DFT results

| formula | space group | case | method | remark | result |
|---|---|---|---|---|---|
| (010)-oriented eta-AuSn4 surface | Ccce, orthorhombic | outermost layer 2 Sn, subsurface Au | r2SCAN | - | work function φ 4.05 eV |
| monoclinic GdYBr6 | C2, monoclinic | - | r2SCAN+rVV10 | - | area-normalized exfoliation energy 10.0 meV/Å²; E_exf 55 meV/atom; ionisation energy of the monolayer 7.88 eV; depth of the monolayer conduction band minimum below the vacuum level 4.21 eV |
| (120)-oriented orthorhombic Ag2MgGeS4 surface | Pmn21, orthorhombic | outermost layer AgS, subsurface Mg, S and S | r2SCAN | - | surface energy 0.29 J/m² |
| monoclinic TmMoO4F | C2/m, monoclinic | niobium replacing molybdenum | r2SCAN with HSE06 band edges | further charges may be stable | emission bandwidth at 300 K for electron capture by a center of charge 0 0.64 eV |
| monoclinic Cu2SiSe3 | Cc, monoclinic | phosphorus replacing silicon | r2SCAN with HSE06 band edges | - | transition level ε(1+/0) measured from the VBM 0.44 eV; transition level ε(1+/0) measured down from the CBM 0.96 eV; transition level ε(0/1-) measured from the VBM 0.84 eV; transition level ε(0/1-) measured down from the CBM 0.56 eV |
| SnAs2Te4 | R-3m | - | HSE06 | - | calculated E_g (monolayer) 0.72 eV |
| triclinic Ca2(Se2O5)(SeO3) | P-1, triclinic | nitrogen replacing oxygen, lattice site 2i, frac. coords [0.25, 0.07, 0.96] | HSE06 | - | transition level ε(3+/2+) measured from the VBM 0.57 eV; transition level ε(3+/2+) measured down from the CBM 4.35 eV; transition level ε(2+/1+) measured from the VBM 1.14 eV; transition level ε(2+/1+) measured down from the CBM 3.78 eV; transition level ε(1+/1-) measured from the VBM 2.10 eV; transition level ε(1+/1-) measured down from the CBM 2.82 eV |
| Sr0.244Pb0.756Se | Fm-3m, cubic | random alloy | r2SCAN+rVV10 | - | formation energy -1.08 eV atom⁻¹ |
| Mg4P6N12S | I-43m | N vacancy | DD-RSH-CAM | - | transition level ε(3+/1+) measured from the VBM 1.48 eV; transition level ε(3+/1+) measured down from the CBM 6.08 eV; transition level ε(1+/0) measured from the VBM 3.97 eV; transition level ε(1+/0) measured down from the CBM 3.59 eV; transition level ε(0/1-) measured from the VBM 4.10 eV; transition level ε(0/1-) measured down from the CBM 3.46 eV |
| monoclinic LaSbS2Br2 | P21/c, monoclinic | bromine-site vacancy, 4e position (0.42, 0.12, 0.37), grown under conditions most conducive to this defect | r2SCAN+rVV10 with HSE06 band edges | further charges may be stable | energy of formation for net charge +1 with the electron chemical potential at the VBM -0.47 eV; energy of formation for net charge 0 with the electron chemical potential at the VBM 1.74 eV; energy of formation for net charge -1 with the electron chemical potential at the VBM 4.09 eV |
| monoclinic Sr(SCN)2 (strontium thiocyanate) | C2/c, monoclinic | nitrogen antisite on the sulfur site | HSE06 | - | transition level ε(1+/0) measured from the VBM 0.93 eV; transition level ε(1+/0) measured down from the CBM 4.08 eV; transition level ε(0/1-) measured from the VBM 1.73 eV; transition level ε(0/1-) measured down from the CBM 3.27 eV |
| β-trilithium tantalate | - | lithium-site vacancy, Wyckoff position 8f (0.19, 0.12, 0.89) | r2SCAN with HSE06 band edges | - | ZPL energy for electron capture by the 0 charge state 4.91 eV; E_rel (e⁻ capture at q = 0) 1.64 eV; mean phonon energy E_ph for capture of an electron by the 0 charge state 58 meV; Huang–Rhys factor (lower bound) for electron capture in the 0 charge state 28.4; classical barrier for nonradiative electron capture in the 0 charge state 1.62 eV; peak emission energy E_em for electron capture at charge 0 (if radiative) 3.27 eV |